First-principles data

| Crystal | Space group | System | Theory | Remark | Result |
|---|---|---|---|---|---|
| GaSc3O6 | R3 | (0001) biaxial strain, ε = +1% | optB88-vdW | - | energy relative to the unstrained cell 2.750 meV/atom; mean in-plane stress, positive in tension 3.615 GPa |
| Ge2SSe | R-3m | - | revPBE | without LO-TO splitting | top optical phonon 191 cm⁻¹ |
| Ba2BiPbS6 | C2/m | - | r2SCAN meta-GGA | - | volume 28.0 Å³ per atom |
| HfZrO4 | P-4m2 | - | GGA-PBE | - | Young's modulus (Hill average) 132.6 GPa; Poisson's ratio (Hill average) 0.373 |
| HfNbCN | R3m | - | r2SCAN meta-GGA | - | lattice constant a 3.188 Å; lattice constant c 15.70 Å; density 10.72 g/cm³; mean distance to the nearest neighbour 2.242 Å |
| CoFe | R-3m | - | GGA-PBEsol | - | energy of formation 0.08 eV per atom |
| Ni3Au2Cd3 | Pmmm | (001) biaxial strain, ε = +1.6% | GGA-PBE | - | lattice constant a 3.964 Å; lattice constant b 4.108 Å; lattice constant c 7.968 Å; density 11.61 g/cm³; mean distance to the nearest neighbour 2.757 Å; shortest distance from Ni to its first shell of neighbours 2.717 Å |
| 3C-SiC | F-43m | biaxially strained by +4.5% in the (001) plane, cell otherwise fixed | GGA-PBEsol | - | energy relative to the unstrained cell 62.72 meV/atom; mean in-plane stress, positive in tension 19.80 GPa |